Li2O [Pnma], (001) surface, 5.8 Å film by rigid-ion Morse (force field) -> surface energy 0.83 J/m²
(101) tetragonal PdTl2Br2Cl4 surface [I4/mmm], slab thickness = 11.3 Å by r2SCAN -> surface energy 0.09 J/m²
tetragonal In4PAsSb2 [I-42m], tin replacing indium (Sn_In), 1 out of 16 by MACE-MPA-0 (machine-learned potential) -> substitution energy 0.60 eV
tetragonal MgPd4Ag4 [I4/mmm] by PBEsol -> density of states within about 0.4 eV of the Fermi level 0.420 states/eV per atom
trigonal CdMn2Br6 [P-31m] by LDA (remark: doubtful) -> hole mass (harmonic mean over directions) 1.012 m_e
Hf2Co2In [P4/mbm] by PBEsol -> bulk modulus 156 GPa
orthorhombic ReS8VW2 [Imm2], neutral Re on the S site (site 4 of 4), vs. pure elements, 24 atoms/cell by r2SCAN (remark: doubtful: it includes the strain energy of another functional's geometry) -> defect formation energy 5.74 eV
monoclinic W2TiMoSe8 [Cm], tantalum replacing tungsten (Ta_W) (site 2 of 2), 1 out of 4 by MS1 -> density of states within about 0.4 eV of the Fermi level 0.434 states/eV per atom
monoclinic Ba4SbS2 [P2_1/m], neutral hydrogen interstitial (H_i), 28-atom simulation cell by BEEF-vdW -> density of states within about 0.4 eV of the Fermi level 0.470 states/eV per atom
Hf2FePtSb2 [I-42d], neutral Pt-on-Sb antisite, 24-atom cell, from the pure elements by r2SCAN+rVV10 -> defect formation energy 1.61 eV
CaGe2P2 [R-3m], Sn substituting for Ge, 1 in 14 by PET-OMat-S (machine-learned potential) (remark: doubtful: it includes the strain energy of another functional's geometry) -> substitution energy -0.10 eV
cubic Co2FeAl [Fm-3m], vanadium replacing cobalt, 1 out of 16 by PBEsol (remark: doubtful) -> substitution energy 0.66 eV
tetragonal CaCuBi [P4/nmm] by PBEsol -> elastic constant C33 81.76 GPa, elastic constant C44 19.58 GPa, Poisson's ratio (Hill average) 0.293, longitudinal speed of sound in a polycrystal 3.343 km/s, transverse speed of sound in a polycrystal 1.808 km/s, elastic Debye temperature 209.4 K
beta-LaYbS3, strontium replacing lanthanum (Sr_La), 1 out of 6 by PBEsol -> density of states within about 0.4 eV of the Fermi level 2.714 states/eV per atom
orthorhombic KSrNb2O6 [Cmmm], nitrogen replacing oxygen (N_O) (site 1 of 2), 1 out of 18 by BEEF-vdW -> density of states within about 0.4 eV of the Fermi level 0.165 states/eV per atom
CoC4N2H4Cl2, freestanding sheet by r2SCAN (remark: doubtful: the run may have ended in a false, metastable or unconverged electronic or spin state) -> electron affinity 4.34 eV
TiVC [R3m], (11-20) surface, 4.5 Å film by PET-OMAD-S (machine-learned potential) -> surface energy 3.23 J/m²
(10-10) hexagonal ScTiSnN surface [P6_3mc], slab thickness = 13.7 Å by r2SCAN+SOC -> work function 3.49 eV
cubic CaLaAuZn [F-43m] by r2SCAN -> lattice constant a 7.393 Å
Ti2PSe2 [R-3m] by rVV10 -> energy of formation -1.09 eV per atom
(100) tetragonal SrAu2P surface [I-4m2], slab thickness = 4.3 Å by r2SCAN -> surface energy 0.79 J/m²
orthorhombic FeCoNi4 [Pmm2], neutral hydrogen interstitial (H_i), 36-atom simulation cell by r2SCAN -> largest shift of a host atom 0.076 Å
(100) monoclinic GaTaO4 surface [C2/m], slab thickness = 18.0 Å by HSE06 -> electron affinity 2.35 eV
tetragonal Mn8Co [I4/mmm] by MEAM (force field) (remark: not the ground state) -> volume 12.2 Å³ per atom